DFT results

formula	symmetry	case	method	remark	electron work function [eV]
Ag4Cu	-	(001) film, about 9 Å thick ({111} on the underlying cubic axes), with Au for the outermost Ag	optPBE-vdW	-	5.15
MgScRhPd	F-43m	(110) surface, 11.2 Å film	r2SCAN+SOC	-	4.04
CaGa₂LaPd₄ (112̄0)	P6̄m2, no. 187	10.9 Å thick film	TM	-	3.63
HfS₂Te₂Zr	P2/m, no. 10	two-dimensional crystal, 3 monolayers	LDA	-	5.34
AlInSe₃	-	arsenic at the selenium position (As_Se) (next to 3 Al) in a sheet, 8.33% As substitution	r2SCAN	doubtful	6.52
Ag₂Cu₃ (101̄1)	R3̄m, no. 166	7.0 Å thick film	PBEsol	-	4.43
Al₂La₃Sn₂ (100)	Immm, no. 71	8.8 Å thick film	r2SCAN	-	3.49
In₄La₃Mg₂ (110)	C2/m, no. 12	9.0 Å thick film	HSE06	-	3.19
Ga₂ScZn₂ (100)	I4/mmm, no. 139	5.9 Å thick film	HISS	-	4.46
FePTe (001)	P2₁/c, no. 14	13.7 Å thick film	LDA	-	4.93
BaPtSi₃ (100)	I4mm, no. 107	11.0 Å thick film	LDA	-	3.76
SScZr (100)	P4/nmm, no. 129	5.4 Å thick film	r2SCAN	-	3.33